DFT results

Ti2CuH2 [I4/mmm] was studied in r2SCAN meta-GGA, where its stiffness coefficient c<sub>11</sub> equals 165 GPa, its stiffness coefficient c<sub>12</sub> equals 142 GPa, its stiffness coefficient c<sub>13</sub> equals 135 GPa, its stiffness coefficient c<sub>33</sub> equals 153 GPa, its stiffness coefficient c<sub>44</sub> equals 65.4 GPa and its stiffness coefficient c<sub>66</sub> equals 59.1 GPa.
Within r2SCAN meta-GGA, As1 B2 P1 [P-4m2] is found to have a stiffness coefficient c<sub>11</sub> of 375 GPa, a stiffness coefficient c<sub>12</sub> of 20.6 GPa, a stiffness coefficient c<sub>13</sub> of 70.4 GPa, a stiffness coefficient c<sub>33</sub> of 323 GPa, a stiffness coefficient c<sub>44</sub> of 175 GPa and a stiffness coefficient c<sub>66</sub> of 126 GPa.
Within r²SCAN+rVV10, Ba2PCl [R-3m] is found to have a stiffness coefficient c<sub>11</sub> of 62.8 GPa, a stiffness coefficient c<sub>12</sub> of 19.7 GPa, a stiffness coefficient c<sub>13</sub> of 22.6 GPa, a stiffness coefficient c<sub>33</sub> of 38.7 GPa, a stiffness coefficient c<sub>44</sub> of 21.9 GPa and a stiffness coefficient c<sub>14</sub> of 6.3 GPa.
Al1 Ga2 Sr2 [C2/m] was studied in r2SCAN meta-GGA, where its stiffness coefficient c<sub>46</sub> equals -4.1 GPa.
Fe1 Ge2 Zr1 [P4/nmm] was studied in r2SCAN meta-GGA, where its stiffness coefficient c<sub>11</sub> equals 213 GPa, its stiffness coefficient c<sub>12</sub> equals 103 GPa, its stiffness coefficient c<sub>13</sub> equals 82.5 GPa, its stiffness coefficient c<sub>33</sub> equals 184 GPa, its stiffness coefficient c<sub>44</sub> equals 91.3 GPa and its stiffness coefficient c<sub>66</sub> equals 119 GPa.
Within r²SCAN+rVV10, Ag2 S2 Se1 Te1 [Cc] is found to have a stiffness coefficient c<sub>46</sub> of -2.4 GPa.
Ga1 Sn1 Zr4 [P4/mcc] was studied in r2SCAN meta-GGA, where its stiffness coefficient c<sub>11</sub> equals 170 GPa, its stiffness coefficient c<sub>12</sub> equals 73.2 GPa, its stiffness coefficient c<sub>13</sub> equals 73.8 GPa, its stiffness coefficient c<sub>33</sub> equals 214 GPa, its stiffness coefficient c<sub>44</sub> equals 88.7 GPa and its stiffness coefficient c<sub>66</sub> equals 61.0 GPa.
C3 Mo2 Sc2 [C2/m] was studied in r2SCAN meta-GGA, where its stiffness coefficient c<sub>46</sub> equals -10.2 GPa.
C<sub>9</sub>H<sub>9</sub>ClCuN<sub>5</sub> [P-1] was studied in r²SCAN+rVV10, where its stiffness coefficient c<sub>44</sub> equals 31.6 GPa, its stiffness coefficient c<sub>55</sub> equals 9.8 GPa, its stiffness coefficient c<sub>66</sub> equals 5.8 GPa, its stiffness coefficient c<sub>14</sub> equals -6.7 GPa, its stiffness coefficient c<sub>15</sub> equals -0.2 GPa and its stiffness coefficient c<sub>16</sub> equals 1.3 GPa.
Within r2SCAN meta-GGA, Au1 Si2 Sr1 Zn1 [I-4m2] is found to have a stiffness coefficient c<sub>11</sub> of 151 GPa, a stiffness coefficient c<sub>12</sub> of 38.5 GPa, a stiffness coefficient c<sub>13</sub> of 56.9 GPa, a stiffness coefficient c<sub>33</sub> of 167 GPa, a stiffness coefficient c<sub>44</sub> of 58.6 GPa and a stiffness coefficient c<sub>66</sub> of 36.6 GPa.
Mn1 Se3 Sr1 Zn1 [Cmcm] was studied in r2SCAN meta-GGA (remark: elastically unstable), where its stiffness coefficient c<sub>11</sub> equals 109 GPa, its stiffness coefficient c<sub>12</sub> equals 30.9 GPa, its stiffness coefficient c<sub>13</sub> equals 27.8 GPa, its stiffness coefficient c<sub>22</sub> equals 78.3 GPa, its stiffness coefficient c<sub>23</sub> equals 20.6 GPa and its stiffness coefficient c<sub>33</sub> equals 55.3 GPa.
Ge1 Sn1 Y1 [Cmcm] was studied in r2SCAN meta-GGA, where its stiffness coefficient c<sub>44</sub> equals 42.1 GPa, its stiffness coefficient c<sub>55</sub> equals 73.7 GPa and its stiffness coefficient c<sub>66</sub> equals 49.5 GPa.